Calculated properties

AM05+SOC run on tetragonal HfPdTiW in P4mm (remark: doubtful: it includes the strain energy of another functional's geometry) finished: ΔHf = -0.33 eV atom⁻¹
rMS-RPBEl run on monoclinic AcLuNa2S4 in P2/m (remark: doubtful) finished: me* = 0.59 m₀
r²SCAN run on GaAl3As3Sb in P3m1, +1.2% biaxial strain in the (0001) plane finished: strain-induced change in total energy = 3.374 meV atom⁻¹, mean in-plane normal stress in the tension-positive convention = 1.805 GPa
r²SCAN run on BN in F-43m finished: directionally averaged lattice thermal conductivity κL at 300 K = 836.0 W/mK, κl,avg (300 K, no isotope scattering) = 1870 W/mK [experiment: thermal conductivity 740 W/(m K) (cubic, 296 K)]
HSE06 run on tetragonal Ba2O6SbTl in I4/m, pressurized to 8 GPa finished: (V − V0)/V0 = -5.067 %
HSE06 run on tetragonal Cd3Mg4O7 in I4/mmm finished: calculated smallest direct gap = 2.385 eV
r²SCAN run on tetragonal Al2BiLaO6 in I4mm finished: average high-frequency dielectric constant = 5.050, long-wavelength index of refraction (isotropic average) = 2.247, optical anisotropy Δn (ne − no) = -0.103
r²SCAN run on triclinic AgInS5Zn3 in P1, pressurized to 4 GPa finished: εs = 8.4
r²SCAN run on tetragonal Ag2O5Sc2Se2Sr3 in I4/mmm finished: mean atomic volume = 17.1 Å3/atom
mBEEF run on tetragonal dizirconium silicide (Zr2Si) in I4/mcm, biaxially strained by -0.8% in the (001) plane finished: calculated VBM–CBM gap = 0.00 eV [experiment: unstrained Zr2Si (tetragonal, I4/mcm): band gap 0 eV (metallic, no gap)]
MACE-MPA-0+D3(BJ) (machine-learned potential) run on monoclinic AsBi2Ge2Mg2P in C2 (remark: doubtful: it relaxed to a cell whose proportions differ from the given one's by over 8%) finished: ΔHf = -0.03 eV atom⁻¹
MACE-MPA-0 (machine-learned potential) run on rhombohedral AuGaO2 in R-3m finished: shear modulus (VRH average) = 48.45 GPa, Hill Young's modulus EH = 129.5 GPa, elastic stiffness c11 = 181.5 GPa, elastic stiffness c12 = 80.76 GPa, elastic stiffness c13 = 90.44 GPa, elastic stiffness c33 = 359.9 GPa